Simulation summary

a-InGaZnO4 (low density, 4.75 g/cc), In atom (with a share of the trapped electrons; neighbours O at 2.12, 2.17, 2.20 and 2.57 Å; nearest metal Ga at 2.95 Å; 1.68 Å from the defect) at an O vacancy (charge 0; the missing O was bonded to 1 In, 1 Ga and 1 Zn; nearest metals In at 1.7 Å, Ga at 1.7 Å, Zn at 2.4 Å, Ga at 3.0 Å and Zn at 3.7 Å) by r2SCAN (remark: a learned potential made the glass) -> defect-induced increase in the s-electron population of the atom's sphere 0.11